Computed values

| formula | space group | system | functional | remark | result |
|---|---|---|---|---|---|
| InSn | P4/mmm | +2% uniaxial strain along [100], other dimensions held | optPBE-vdW | - | density of states within about 0.2 eV of the Fermi level 0.560 states/eV per atom; mean Fermi velocity 10.24 10⁵ m/s; uniaxial stress, positive in tension 1.246 GPa |
| Mo1 Se4 Sr1 | I41/a | - | PET-OMat-S (machine-learned potential) | - | volume 30.2 Å³/atom |
| MgLuAlO4 | Imma | - | r²SCAN | - | volume 11.5 Å³/atom |
| kesterite-type CZGeSe | - | - | SevenNet-l3i5 (machine-learned potential) | - | shear modulus (Hill average) 20.85 GPa; Young's modulus (Hill average) 55.94 GPa; elastic constant C11 76.65 GPa; elastic constant C12 50.17 GPa; elastic constant C13 50.12 GPa; elastic constant C33 76.42 GPa |
| SnPbSeTe | P4/nmm | - | r2SCAN+rVV10 | - | highest zone-centre vibration of the computed cell 122.9 cm⁻¹ |
| C1 N1 Ta2 V2 | P-3m1 | - | r²SCAN | - | density of states within about 0.2 eV of the Fermi level 0.470 states/eV per atom; Drude plasma energy (mean over directions) 4.153 eV; Drude plasma energy (in the basal plane) 4.113 eV; Drude plasma energy (along c) 4.232 eV; resistivity times mean free path, ρλ (mean over directions) 13.18 10⁻¹⁶ Ω m²; resistivity times mean free path, ρλ (in the basal plane) 12.61 10⁻¹⁶ Ω m² |
| ordered Mg0.25Zn0.75Te | P-4m2 | - | r²SCAN | - | volume 29.8 Å³/atom |
| Ge1 N4 Sn1 Zn2 | Pc | - | r²SCAN | - | electron effective mass 0.14 m_e |
| Ag2 Al2 Se3 Te1 | C2 | ε_biax = -3% in the (001) plane | r²SCAN | - | lowest optical phonon at the zone centre (negative if imaginary) 18.44 cm⁻¹; mean electronic relative permittivity 6.578; long-wavelength refractive index (mean over directions) 2.565 |
| Ag2 Ca1 Cu2 Si4 Sr1 | C222 | - | LAK | doubtful: it includes the strain energy of another functional's geometry | energy of mixing from SrAgCuSi2 and CaAgCuSi2 in the I-4m2 structure 5.845 meV/atom |
| ordered Ir2Ge0.5Si0.5 | P4/mmm | - | DFT-LDA | - | computed band gap 0.00 eV |
| Cd4 Ge1 S5 | I4/mmm | - | GGA-PBEsol | doubtful: differences from other cells or methods may come from unequal k-meshes, smearings or other settings | elastic constant C44 32.80 GPa |